Computed values

B4 zinc oxide, Cr_Zn, charge +1, 3 unpaired electrons by PBEsol => distance from Cr to O (the 2 nearest O) 1.84 Å, distance from Cr to O (the 3rd to 4th nearest O) 1.86 Å